DFT results

When the band of the antisymmetric C-H stretch of CH3 bonded to N (the higher in wavenumber of 2 such; 2 modes per cell) at the reacting site after the step O-H* + Hf(NEtMe)4 → O-Hf(NEtMe)3* + HNEtMe on silicon (100)-(2×1) surface with one OH group and one hydrogen atom per dimer and the groups lined up on one side of the row (cell area 1.2 nm²) is calculated with GGA-PBEsol (remark: the product may have lower forms), the mean harmonic wavenumber weighted by IR intensity is 2985 cm^-1.

We ran rev-vdW-DF2 on the band of the bend of OH bonded to Si (mixed with the motion of the slab's own bonds; the higher in wavenumber of 2 such; one mode per cell) at the reacting site before the step O-H* + SiH3(NiPr2) → O-SiH3* + HNiPr2 on hydroxylated α-cristobalite SiO2(101) (single silanols, 4.9 OH/nm²) (cell area 1.6 nm²) (remark: such values missed their lab check in r2SCAN+rVV10) and found that its harmonic vibrational wavenumber ν̃ is 975 cm^-1.